gaseous SiCl(OEt), name: chloro(ethoxo)silicon / PBE0-D3(BJ)//ωB97X-D3(BJ) (remark: not checked against measurements) / vertical ionization energy 9.51 eV / adiabatic ionisation energy 8.83 eV / adiabatic electron affinity (AEA) 0.55 eV / vertical detachment energy of the anion 1.01 eV
OH-terminated m-HfO2(-111) (terminal OH: 2.3 nm⁻², bridging OH: 2.3 nm⁻²), surface Hf atom (bonded to 6 O and H, and to C of the adsorbate; 1.8 Å below the adsorbate-free surface's top heavy atom) beside the adsorbed product of the step O-H* + Hf(MeCp)2Me(OMe) → O-Hf(MeCp)Me(OMe)* + MeCpH, surface concentration Γ = 0.76 nm⁻² / r²SCAN+rVV10 (remark: the product may have lower forms) / minimum Hf–O bond length 2.04 Å / largest bond length d(Hf–O) 2.25 Å / Hf–H bond length 2.26 Å / d(Hf–C_ads) 2.65 Å
the gas-phase reaction Al(acac)(CH3)2 → Al(CH3C(O)CHC(CH2)O)(CH3) + CH4, acac: acetylacetonate / optB88-vdW//PBE0-D3(BJ) (remark: the same calculation in ωB97M-V missed its lab check) / molar enthalpy of reaction at 298 K 91.8 kJ mol⁻¹
the gas-phase ion-pair formation e⁻ + TaFCl3 → TaCl3⁺ + F⁻ + e⁻ / ωB97M-V//ωB97X-D3(BJ) (remark: not checked against measurements) / thermodynamic threshold energy at 0 K 10.15 eV
one Ru atom on free-standing monolayer 1T-SnS2 with two S vacancies, one in each face and as close as they can be / rev-vdW-DF2 on r²SCAN+rVV10 geometries (remark: not checked against measurements) / energy barrier for passing through the monolayer from the landing site 1.45 eV
bare germanium (001) wafer surface, 2×1 reconstructed, reaction AsH3(g) → AsH2* + H* (dissociative adsorption; AsH2 goes to the Ga atom and H to the Ge atom) at the two atoms of one dimer (bare Ge and bare Ga), 2.56 nm² surface cell / r²SCAN+rVV10 / d(As–Ga) at the TS (bond formed) 4.14 Å / d(H–Ge) at the TS (bond formed) 1.59 Å / transition-state interatomic distance of the As–H bond broken in the reaction 2.21 Å / lower bound on the size of the imaginary frequency along the reaction coordinate at the TS 48 cm⁻¹
amorphous mixed oxide of indium, gallium and zinc in the atomic proportions 5:1:3, Ga atom (neighbours O at 1.82, 1.83 and 1.89 Å; H at 1.72 Å; nearest metal Ga at 3.03 Å; 1.72 Å from the defect) at an O vacancy holding one H (charge +1; as H on metal; the missing O was bonded to 1 Ga and 2 Zn; nearest metals Ga at 1.9 Å, Zn at 2.0 Å, Zn at 2.3 Å, In at 3.0 Å and Ga at 3.4 Å) / r²SCAN ΔSCF (remark: not checked against measurements; a learned potential made the glass; without the cell's charged background, about 0.2 eV higher per unit of positive charge) / Ga 2p core-level shift (CLS) from the mean Ga binding energy in the pristine film 0.69 eV
anatase cell of 16 TiO2 units with calcium replacing 1 of the titanium atoms and 2 H in the interstices, lowest-energy configuration found, zero stress, space group C2, axes of the ideal anatase cell with a ≤ b / PBEsol on r²SCAN+rVV10 geometries (remark: this method missed its lab check) / ε_∞,aa 6.31 / high-frequency dielectric constant along b 6.31 / clamped-ion dielectric constant in the c direction 5.88